DFT results

Crystal	Space group	System	Method	Remark	Result
ordered In0.875Ga0.125P0.125As0.875	No. 1	Te at the As position (site 5 of 7), on 1 of 14 sublattice sites	HSE06	-	calculated largest energy gap near the Fermi level 0.402 eV; calculated energy gap between occupied and unoccupied states 0.000 eV
Ba2YPdO6	Fm-3m	-	vdW-DF-cx	doubtful: the average over energy may be far from the value at the Fermi level itself, and can even change the other way	N(E) within ~0.4 eV of E_F 0.794 states/eV per atom
fergusonite yttrium orthoniobate	No. 15	Co at the Nb position, on 1 of 4 sublattice sites	BEEF-vdW	doubtful: it includes the strain energy of another functional's geometry	substitution energy 8.80 eV
TiSnPtS6	Cm	sheet, 1 layer	rVV10	-	ionization potential (IP) 6.30 eV
AgCsO	No. 139	-	LDA	-	calculated largest energy gap near the Fermi level 1.332 eV; calculated energy gap between occupied and unoccupied states 1.332 eV
(111) Mg6Si2N surface	No. 225	9.8 Å thick	r2SCAN+rVV10	-	electron affinity (EA) 3.69 eV
LuFr3F6	No. 87	neutral Fr vacancy (6-fold site), 30-atom cell, chemical potentials of the pure elements	r2SCAN	doubtful: it includes the strain energy of another functional's geometry	ΔE_f 6.24 eV
Co2Ir3Ru	No. 2	-	SevenNet-0 (machine-learned potential)	not the ground state	average volume per atom 13.4 Å3/atom
Sc2SbBi	No. 194	Cd at the Sc position, on 1 of 16 sublattice sites	r2SCAN	-	N(E) within ~0.4 eV of E_F 0.212 states/eV per atom
ZnGePAs	No. 9	S at the P position, on 1 of 8 sublattice sites	r2SCAN+D3(BJ)-ATM+SOC	doubtful: it includes the strain energy of another functional's geometry	substitution energy 0.39 eV
Al3PtRu4Ti2	No. 8	Ga at the Al position (next to 3 Al, 8 Ru and 3 Ti), on 1 of 9 sublattice sites	PBEsol	doubtful: it relaxed to a cell whose proportions differ from the given one's by over 8%	N(E) within ~0.4 eV of E_F 0.361 states/eV per atom
CoIr	-	(010) slab, thickness ≈ 8 Å, indexed as {0001} in the underlying hexagonal cell, Ru substituted for the outermost Co	r2SCAN	doubtful	N(E) within ~0.2 eV of E_F 1.183 states/eV per atom; max. atomic spin moment m_s 1.875 μB
CdSbP	No. 5	Bi at the Sb position, on 1 of 8 sublattice sites	HSE06	-	substitution energy 0.26 eV
AuCuSn2	P3m1	Cd substituting for Sn (site 1 of 8), 1 in 24	r2SCAN+SOC	doubtful: it includes the strain energy of another functional's geometry	substitution energy -0.01 eV
ZnV2O6	Amm2	neutral Zn interstitial, 36-atom cell, from the pure elements	r2SCAN	-	ΔE_f -2.15 eV
Rh3Co4	R3m	(11-20) surface, 6.5 Å film	r2SCAN	-	net spin moment 1.49 μB/atom
Al8Rh2Fe	-	(001) slab, thickness: approx. 11 Å, indexing: ordered cell, substitution: Ga for outermost Al	PBEsol	-	mean nearest-neighbour (NN) spacing 2.478 Å; vertical distance between the top and bottom atoms 9.340 Å; substituent–host nearest-neighbor distance in the film 2.564 Å
LaCu2O4	I41/a	neutral O vacancy, 28-atom cell, from the pure elements	HSE06	doubtful: it includes the strain energy of another functional's geometry	ΔE_f 1.28 eV
Zn2Au3Sr	No. 191	Ga at the Zn position, on 1 of 12 sublattice sites	PET-MAD-S 1.6 (machine-learned potential)	-	substitution energy -0.01 eV
(110) Ga5CuTi4 surface	No. 83	13.1 Å thick	r2SCAN+SOC	-	N(E) within ~0.2 eV of E_F 0.673 states/eV per atom
Al3Ag2Ca2	No. 12	Pd at the Ag position, on 1 of 12 sublattice sites	r2SCAN	-	unit cell dimension a 10.62 Å; b-axis length 4.441 Å; length of lattice vector c 7.080 Å; average distance from the dopant site to its 10 nearest neighbors 2.873 Å; change in cell volume per atom -0.326 %
(10-10) Al2Pt3Sc surface	No. 194	11.1 Å thick	r2SCAN+SOC	-	N(E) within ~0.2 eV of E_F 0.491 states/eV per atom
(001) NP-SnPdLa surface	-	11.9 Å thick	r2SCAN+SOC	-	work function φ 2.93 eV
ordered CdGeP1.5As0.5	No. 5	Si at the As position, on 1 of 4 sublattice sites	r2SCAN	-	calculated largest energy gap near the Fermi level 0.619 eV; calculated energy gap between occupied and unoccupied states 0.062 eV